Task: estimate the ωB97M-V//ωB97X-D3(BJ) result for the gas-phase dissociation Sn(hmds)⁺ → Sn⁺ + hmds (hmds: bis(trimethylsilyl)amido) (remark: not checked against measurements).
Answer: 0 K dissociation energy 4.54 eV

Task: estimate the ωB97M-V//ωB97X-D3(BJ) result for the gas-phase dissociation SeH(NEtMe)⁺ → SeH⁺ + NEtMe (remark: not checked against measurements; the ion is at best metastable).
Answer: 0 K dissociation energy 4.13 eV